Calculated properties

* YTeBr (#59): r2SCAN+D4 (remark: without LO-TO splitting) highest-frequency Γ mode without LO–TO splitting 198 cm^-1
* GdBiS$_{3}$ (#161): LDA TD-DFT optical penetration depth δ$_{p}$ at λ = 30.4 nm 38.5 nm, TD-DFT optical penetration depth δ$_{p}$ at λ = 58.4 nm 28.4 nm, TD-DFT reflectivity R at λ = 30.4 nm 0.28 %, TD-DFT reflectivity R at λ = 58.4 nm 2.6 %, absorption length ratio L$_{abs}$(30.4 nm)/L$_{abs}$(58.4 nm) 1.4
* In$_{3}$Si$_{2}$H$_{2}$S$_{3}$ (#11): r2SCAN r2SCAN electronic dielectric constant 5.76
* Y$_{2}$Ir$_{2}$Ge$_{3}$As (#71): r2SCAN formation enthalpy -0.89 eV/atom